First-principles data

Sn3SiGe4 [R3], +2% biaxial strain in the (0001) plane; DFT-PBEsol; DOS near E_F (about ±0.2 eV): 0.354 states/eV per atom; strain energy per atom: 4.358 meV/atom; mean biaxial stress (tension positive): 1.314 GPa
infinite-layer CaCoO2 [P4/mmm], +1% uniaxial strain along [100]; DFT-PBE; DOS near E_F (about ±0.2 eV): 0.766 states/eV per atom; mean Fermi velocity ⟨v_F⟩: 2.702 10⁵ m/s; electron spin polarization in an energy window around E_F: -74.92 %; largest local spin magnetic moment μ_spin: 1.745 μB; strain energy per atom: 0.623 meV/atom; axial stress under uniaxial loading (tensile positive): 1.533 GPa
NbTi3Si4 [Pmmm], +1.2% biaxial strain in the (001) plane; DFT-PBE; DOS near E_F (about ±0.2 eV): 0.602 states/eV per atom
Co2Ag2Al3 [Cm], +2% uniaxial strain along [001]; LDA (VWN); DOS near E_F (about ±0.2 eV): 0.496 states/eV per atom
TiAl3 [I4/mmm], on the lattice of ZrAl3; DFT-PBE; DOS near E_F (about ±0.2 eV): 0.380 states/eV per atom; shear modulus (VRH average): 61.89 GPa; Hill-averaged Young's modulus: 142.8 GPa; elastic constant C11: 154.1 GPa; elastic constant C12: 37.63 GPa; elastic constant C13: 22.67 GPa; vs measured: unstrained TiAl3 (D0_22, I4/mmm): Young's modulus = 215.7 GPa; unstrained TiAl3 (tI8, I4/mmm): shear modulus = 93 GPa (polycrystal, average of single-crystal constants)
BC8 Ge, at 8 GPa; DFT-PBE; DOS near E_F (about ±0.2 eV): 0.201 states/eV per atom; ΔH relative to the diamond-cubic phase: 42.46 meV/atom
MoWO5 [I4mm], at 20 GPa; rev-vdW-DF2; DOS near E_F (about ±0.2 eV): 0.479 states/eV per atom
Ga2NAs [R3m]; PBE+D3(BJ); DOS near E_F (about ±0.2 eV): 0.139 states/eV per atom
LaTiAl4 [P6/mmm], +1.5% uniaxial strain along [11-20]; PW91; DOS near E_F (about ±0.2 eV): 0.626 states/eV per atom
MgCuPBr [P4/mmm], on the lattice of MgCuAsBr; DFT (LDA); DOS near E_F (about ±0.2 eV): 0.601 states/eV per atom; mean Fermi velocity ⟨v_F⟩: 4.287 10⁵ m/s
Ni2Cu3Al3 [C2/m], -1.5% biaxial strain in the (010) plane; DFT-PBEsol; DOS near E_F (about ±0.2 eV): 0.346 states/eV per atom; strain energy per atom: 4.517 meV/atom; mean biaxial stress (tension positive): -3.889 GPa
RuCoNi3Al5 [Amm2], -3% uniaxial strain along [010]; DFT-PBE; DOS near E_F (about ±0.2 eV): 0.456 states/eV per atom; electron spin polarization in an energy window around E_F: -0.22 %; largest local spin magnetic moment μ_spin: 0.675 μB; strain energy per atom: 8.424 meV/atom; axial stress under uniaxial loading (tensile positive): -6.896 GPa
MnCuInAl [P4mm]; DFT-PBE; DOS near E_F (about ±0.2 eV): 0.429 states/eV per atom; mean Fermi velocity ⟨v_F⟩: 4.300 10⁵ m/s; electron spin polarization in an energy window around E_F: -5.65 %; largest local spin magnetic moment μ_spin: 2.733 μB
ScNbSb2Cl2 [P-6m2]; DFT (LDA); DOS near E_F (about ±0.2 eV): 0.769 states/eV per atom
RhNi2 [P-3m1]; DFT-PBEsol; DOS near E_F (about ±0.2 eV): 1.665 states/eV per atom; mean Fermi velocity ⟨v_F⟩: 2.699 10⁵ m/s; electron spin polarization in an energy window around E_F: -42.25 %; largest local spin magnetic moment μ_spin: 0.758 μB
SrCaNb2O6 [P4/mmm]; revPBE; DOS near E_F (about ±0.2 eV): 0.256 states/eV per atom
θ-TaN [P-6m2], +1.5% biaxial strain in the (0001) plane; DFT-r2SCAN; DOS near E_F (about ±0.2 eV): 0.035 states/eV per atom
rock-salt ZrN [Fm-3m]; RPBE+SOC; DOS near E_F (about ±0.2 eV): 0.348 states/eV per atom; mean Fermi velocity ⟨v_F⟩: 9.793 10⁵ m/s; shear modulus (VRH average): 142.8 GPa; Hill-averaged Young's modulus: 357.1 GPa; elastic constant C11: 502.5 GPa; elastic constant C12: 106.5 GPa; vs measured: shear modulus = 160 GPa, Young's modulus = 510 GPa (fcc), C11 = 471 GPa (rock salt), C12 = 88 GPa (rock salt)
NbWSe2Te2 [P-6m2]; DFT (LDA); DOS near E_F (about ±0.2 eV): 0.554 states/eV per atom
PdNiSi [F-43m]; DFT-r2SCAN; DOS near E_F (about ±0.2 eV): 0.562 states/eV per atom; mean Fermi velocity ⟨v_F⟩: 7.211 10⁵ m/s
NbP [P-6m2]; DFT-PBE; DOS near E_F (about ±0.2 eV): 0.277 states/eV per atom; mean Fermi velocity ⟨v_F⟩: 3.014 10⁵ m/s
Hf2S2SeTe [P3m1]; vdW-DF; DOS near E_F (about ±0.2 eV): 0.320 states/eV per atom
Zn2SeTe [R-3m]; PW91; DOS near E_F (about ±0.2 eV): 0.327 states/eV per atom; mean Fermi velocity ⟨v_F⟩: 5.868 10⁵ m/s
L12 Pt3Al, on the lattice of Pt3Ni; DFT-r2SCAN; DOS near E_F (about ±0.2 eV): 0.623 states/eV per atom; mean Fermi velocity ⟨v_F⟩: 4.076 10⁵ m/s